{"formula": "monoclinic Co2IrPtNi4Si8", "sg": "#6", "xc": "r2SCAN", "remark": "doubtful: it includes the strain energy of another functional's geometry", "mixing energy relative to CoPtNi2Si4 and CoIrNi2Si4 in the P21/m structure [meV per atom]": -0.932}